Computed values

Crystal & Case & Method & Remark & Result \\
\hline
tetragonal P42/nmc HfO$_{2}$ with Sr substituting 6.25% of the cation sites and charge-compensating vacancies on 3.12% of the O sites & cell and ions relaxed to zero stress, single Hf$_{30}$Sr$_{2}$O$_{62}$ SQS cell & r²SCAN+rVV10 & the tetragonal cell is distorted, and is tetragonal only on average & mean Z* of Sr 2.60 e; mean Z* of Hf 5.19 e; mean Z* of O -2.59 e \\
monoclinic (P21/c) ZrO2 with Sr on 3.12% of the cation sites and compensating vacancies on 1.56% of the O sites & clamped to the polar phase's (111) plane at +1% biaxial strain, in its own lowest orientation, one quasi-random Zr31SrO63 cell & r²SCAN+rVV10 & - & mean Z* of Sr 2.70 e; mean Z* of Zr 5.29 e; mean Z* of O -2.65 e \\
HfO$_{2}$:Sr (Pca2₁, 3.12% cation-site substitution, 1.56% of O sites vacant for charge balance) & (001) film, -2% biaxial strain, one Hf$_{31}$SrO$_{63}$ SQS & r²SCAN+rVV10 & - & mean Z* of Sr 2.68 e; mean Z* of Hf 5.18 e; mean Z* of O -2.59 e \\
polar orthorhombic (Pca21) Hf0.5Zr0.5O2 with Sr on 3.12% of the cation sites and compensating vacancies on 1.56% of the O sites & (111) film at -2% biaxial strain, one quasi-random Zr16Hf15SrO63 cell & r²SCAN+rVV10 & - & mean Z* of Sr 2.67 e; mean Z* of Hf 5.22 e; mean Z* of Zr 5.30 e; mean Z* of O -2.63 e \\
monoclinic P21/c Hf$_{0.75}$Zr$_{0.25}$O$_{2}$ with 6.25% cation-site Sr doping and 3.12% of O sites vacant for charge compensation & cell and ions relaxed to zero stress, single Hf$_{23}$Zr$_{7}$Sr$_{2}$O$_{62}$ SQS cell & r²SCAN+rVV10 & - & mean Z* of Sr 2.66 e; mean Z* of Hf 5.10 e; mean Z* of Zr 5.16 e; mean Z* of O -2.56 e \\
Hf$_{0.5}$Zr$_{0.5}$O$_{2}$:Sr (Pca2₁, 6.25% cation-site substitution, 3.12% of O sites vacant for charge balance) & cell and ions relaxed to zero stress, single Hf$_{15}$Zr$_{15}$Sr$_{2}$O$_{62}$ SQS cell & r²SCAN+rVV10 & - & mean Z* of Sr 2.64 e; mean Z* of Hf 5.19 e; mean Z* of Zr 5.26 e; mean Z* of O -2.61 e \\
polar orthorhombic (Pca21) HfO2 with Sr on 6.25% of the cation sites and compensating vacancies on 3.12% of the O sites & (001) film at 0% biaxial strain, one quasi-random Hf30Sr2O62 cell & r²SCAN+rVV10 & - & mean Z* of Sr 2.65 e; mean Z* of Hf 5.14 e; mean Z* of O -2.57 e \\
monoclinic P21/c Hf$_{0.5}$Zr$_{0.5}$O$_{2}$ with 6.25% cation-site Sr doping and 3.12% of O sites vacant for charge compensation & ε$_{xx}$ = ε$_{yy}$ = -2% referred to the polar phase's (001) plane, this phase's own lowest-energy orientation, one SQS realization, Hf$_{15}$Zr$_{15}$Sr$_{2}$O$_{62}$ & r²SCAN+rVV10 & - & mean Z* of Sr 2.69 e; mean Z* of Hf 5.14 e; mean Z* of Zr 5.20 e; mean Z* of O -2.59 e \\
tetragonal P42/nmc Hf$_{0.5}$Zr$_{0.5}$O$_{2}$ with Sr substituting 3.12% of the cation sites and charge-compensating vacancies on 1.56% of the O sites & cell and ions relaxed to zero stress, single Zr$_{16}$Hf$_{15}$SrO$_{63}$ SQS cell & r²SCAN+rVV10 & the tetragonal cell is distorted, and is tetragonal only on average; the atoms moved further after the cell was relaxed, which leaves some stress & mean Z* of Sr 2.61 e; mean Z* of Hf 5.24 e; mean Z* of Zr 5.38 e; mean Z* of O -2.66 e \\
tetragonal P42/nmc ZrO$_{2}$ with Sr substituting 6.25% of the cation sites and charge-compensating vacancies on 3.12% of the O sites & ε$_{xx}$ = ε$_{yy}$ = 0% referred to the polar phase's (111) plane, this phase's own lowest-energy orientation, one SQS realization, Zr$_{30}$Sr$_{2}$O$_{62}$ & r²SCAN+rVV10 & - & mean Z* of Sr 2.56 e; mean Z* of Zr 5.38 e; mean Z* of O -2.69 e \\
polar orthorhombic (Pca21) Hf0.5Zr0.5O2 with Sr on 9.38% of the cation sites and compensating vacancies on 4.69% of the O sites & stress-free, one quasi-random Zr15Hf14Sr3O61 cell & r²SCAN+rVV10 & - & mean Z* of Sr 2.61 e; mean Z* of Hf 5.16 e; mean Z* of Zr 5.27 e; mean Z* of O -2.61 e \\